Crystal, Space group, Case, Functional, Remark, Result
HfZrO4, Pc, "nearest-neighbor H_{i}–W_{Hf} pair, net spin 2 μB at charge +1 and 1 μB at charge 0, in a metastable form at charge 0", DD-r2SCAN, "a lower electronic state was found; such barriers missed their lab check, and real ones can be far lower", Marcus barrier for electron capture in charge state +1 0.00 eV
wurtzite GaN, -, "nearest-neighbor V_{N}–Zn_{Ga} pair, net spin 0 μB at charge +2 and 1 μB at charge +1", HSE, "one charge is never the lowest (negative U); such barriers missed their lab check, and real ones can be far lower", "Marcus barrier for electron capture in charge state +2 0.45 eV; classical activation energy for hole capture at charge +1, from the CC diagram 0.00 eV; Marcus hole-capture barrier, q = +1 0.00 eV"
4H-SiC, -, "nearest-neighbor Mg_{Si}–B_{C} pair, on the quasi-cubic site of C and the quasi-cubic site of Si, net spin 2 μB at charge +1 and 1 μB at charge 0, in a metastable form at charge 0", r²SCAN, "one charge is never the lowest (negative U); such barriers missed their lab check, and real ones can be far lower", "Marcus barrier for electron capture in charge state +1 0.06 eV; classical activation energy for hole capture at charge 0, from the CC diagram 1.87 eV; Marcus hole-capture barrier, q = 0 2.00 eV"
diamond cubic Si, -, "nearest-neighbor Sn_{Si}–Au_{Si} pair, net spin 2 μB at charge +1 and 1 μB at charge 0", DD-r2SCAN, "the spin is unsure; the carrier changes its orbital on the way; such barriers missed their lab check, and real ones can be far lower", "Marcus barrier for electron capture in charge state +1 0.88 eV; Marcus hole-capture barrier, q = 0 0.07 eV"
low quartz (SiO2), -, "nearest-neighbor P_{Si}–P_{Si} pair, net spin 1 μB at charge -1 and 0 μB at charge -2, in a metastable form at charge -1", HISS, "one charge is never the lowest (negative U); one vibration describes it poorly; other motions may carry the capture; such barriers missed their lab check, and real ones can be far lower", Marcus barrier for electron capture in charge state -1 0.05 eV
InGaZnO4, P2/m, "Zn on Ga's site next to a vacancy of Ga, with its cations ordered, net spin 4 μB at charge +2 and 3 μB at charge +1", r²SCAN, "the same atoms are lower as another defect; one charge would lose its carrier to a band; depends on the cell's size; from an extrapolated curve; such barriers missed their lab check, and real ones can be far lower", "Marcus barrier for electron capture in charge state +2 2.44 eV; Marcus hole-capture barrier, q = +1 0.30 eV"
wurtzite ZnO, -, "O_{i} center, net spin 1 μB at charge +1 and 0 μB at charge 0", HSE, "from an extrapolated curve; such barriers missed their lab check, and real ones can be far lower", "Marcus barrier for electron capture in charge state +1 0.11 eV; classical activation energy for hole capture at charge 0, from the CC diagram 0.04 eV; Marcus hole-capture barrier, q = 0 0.06 eV"
monoclinic HfO2, P21/c, "nearest-neighbor H_{i}–Mg_{Hf} pair, net spin 1 μB at charge 0 and 0 μB at charge -1", HSE, "one charge is never the lowest (negative U); from an extrapolated curve; such barriers missed their lab check, and real ones can be far lower", Marcus barrier for electron capture in charge state 0 2.12 eV
anatase TiO2, -, "V_{Ti} center, net spin 0 μB at charge -2 and 1 μB at charge -3, in a metastable form at charge -2", HSE, "one charge is never the lowest (negative U); a lower electronic state was found; one vibration describes it poorly; the host also self-traps holes; from an extrapolated curve; such barriers missed their lab check, and real ones can be far lower", "Marcus hole-capture barrier, q = -3 0.22 eV"
monoclinic ZrO2, P21/c, "Be_{Zr} center, net spin 0 μB at charge 0 and 1 μB at charge -1, in a metastable form at charge 0", HISS, "it has rearranged away from the named sites; the same atoms are lower as another defect; a lower electronic state was found; one charge is never the lowest (negative U); the host also self-traps holes; from an extrapolated curve; such barriers missed their lab check, and real ones can be far lower", "Marcus hole-capture barrier, q = -1 0.28 eV"
wurtzite AlN, -, "W_{Al} center, net spin 2 μB at charge +1 and 3 μB at charge 0", DD-r2SCAN, "the spin is unsure; the carrier changes its orbital on the way; such barriers missed their lab check, and real ones can be far lower", Marcus barrier for electron capture in charge state +1 0.29 eV